Calculated properties

Crystal, Case, Functional, Remark, "Core-level Mo 3d5/2 binding energy (from the Fermi level, calibrated to one measured line) [eV]", Core-level Mo 3d5/2 binding-energy shift (relative to the substrate's own line) [eV], Initial-state part of the Mo 3d5/2 shift (relative to the substrate's own line) [eV], Final-state (screening) part of the Mo 3d5/2 shift (relative to the substrate's own line) [eV]
bare Mo(110), "surface Mo atom (bonded to 10 Mo, and to Ta of the adsorbate; 0.1 Å above the adsorbate-free surface's top heavy atom) beside reacted Ta(NMe2)5 (split into C8H24N4Ta (on Mo) and C2H6N (on Mo)), coverage 0.89 per nm²", r2SCAN ΔSCF on r2SCAN+rVV10 geometries, "its lab check passed, but had no case like this; other products may be lower", 227.61, -0.29, -0.26, -0.03